Calculations on a single Co atom adsorbed at the B step edge (triangular microfacet) of Cu(111) with r²SCAN+rVV10 yield a distance to the nearest Cu atom at the step's foot of 2.37 angstrom, a Bader atomic charge at the step foot of 0.20 e and a Hirshfeld spin moment, absolute value, at the step's foot of 2.07 μ_B. Calculations on an ordered monolayer of the alcohol C18H38O (R-OH → RO* + ½ H2, R = octadecyl) on bare Ru(0001) (3.97 molecules per nm², 1 per cell) with r²SCAN+rVV10 on rev-vdW-DF2 geometries (remark: not checked against measurements) yield a reaction energy per molecule relative to the uncoated surface and gas-phase molecules (negative = favorable) of -2.36 eV and a substrate work function before coating of 5.17 eV. Calculations on the reaction H2S(g) → S(surface) + H2(g) on Mo(110) slab, initially bare, with S surface coverage of 7.2 atoms per square nanometre (lateral cell area of 0.84 nm²) with r²SCAN+rVV10 (remark: this method missed its lab check) yield a ΔEr averaged over coverage from 0 to this value of -3.00 eV. With ωB97X-D3(BJ), we obtain for the gas-phase formation of MoO2(SiH3)Cl and HCl from MoO2Cl2 and SiH4 by silylation an entropy change from separated reactants to the transition state on the singlet potential energy surface at 298 K and 1 bar of -131.0 J/(mol K) and a ΔZPE‡ (singlet, relative to separated reactants) of -3.0 kJ mol⁻¹. Calculations on an In atom (neighbours O at 2.08, 2.17, 2.18, 2.23, 2.26 and 2.31 Å; nearest metal Zn at 2.85 Å; 4.32 Å from the defect) at an O vacancy (charge +1; the missing O was bonded to 2 In and 2 Zn; nearest metals Zn at 2.0 Å, In at 2.3 Å, Zn at 2.5 Å, In at 2.9 Å and Zn at 3.3 Å) in a-In-Zn-O (cation ratio In:Zn = 1:5) with HSE06 on r²SCAN geometries (remark: not checked against measurements; a learned potential made the glass; it may ionize in a larger cell; this method's Ga and In couplings were 30 to 70% too small in two measured radicals; the isotropic part lacks core polarization; this form is never the stable one in HSE06) yield a Fermi contact term for ¹¹⁵In of 197 MHz, a principal value of A(¹¹⁵In) with the smallest magnitude of 196 MHz, a principal ¹¹⁵In hyperfine coupling constant of intermediate magnitude of 196 MHz and a largest-magnitude principal value of the ¹¹⁵In hyperfine tensor of 201 MHz. Calculations on the reaction CH* → C* + H* on Al-terminated θ-CuAl2(001) with harmonic transition-state theory on RPBE//rev-vdW-DF2 yield a decadic logarithm of the forward rate coefficient in s⁻¹ at 200 °C of -9.1, a decadic logarithm of the forward rate coefficient in s⁻¹ at 300 °C of -5.2, a decadic logarithm of the forward rate coefficient in s⁻¹ at 400 °C of -2.4 and a log10 of the reverse rate constant in s⁻¹ at 300 °C, per site at unit coverages of 3.1. With r²SCAN molecular dynamics, we obtain for one impact of a neutral 25 eV Ar atom on clean m-HfO2(-111) (incident along the normal, aimed at a point 0.1 Å from the highest Hf atom, on a line that passes 1.69 Å from O at the top and 0.10 Å from Hf 0.9 Å below the top, slab at 0 K, depths below the host's highest atom, negative above it) (remark: one trajectory, not a mean) a kinetic energy (KE) of the bombarding particle after 39.4 fs of 9.56 eV, a kinetic energy (KE) of the bombarding particle after 48.5 fs of 11.24 eV, a kinetic energy (KE) of the bombarding particle after 57.3 fs of 11.44 eV and a kinetic energy (KE) of the bombarding particle after 66.1 fs of 11.44 eV. With ωB97M-V//r²SCAN+rVV10, we obtain for the reaction N-[C4H8O]* + HfCp(NMe2)3 → N-Hf(C5H5)(NMe2)2* + [C4H8O]NMe2* (HfCp(NMe2)3 = (cyclopentadienyl)tris(dimethylamido)hafnium) at a full inhibitor layer of butanal (bound by butanal → C4H8O*; 0.9 per nm²) on non-crystalline Si3N4 with 4.3 surface NH2 and 4.3 surface NH per square nanometer (lateral cell area: 1.16 nm²) (remark: not checked against measurements; a structure isn't fully relaxed; from a constrained structure, not a true saddle; its edge-sharing tetrahedra may be unusually reactive; one patch of a glass that a learned potential made; the slab has a lower form) a transition-state energy relative to the separated reactants of 4.50 eV and a ΔE‡ (from the adsorbed state) of 5.87 eV.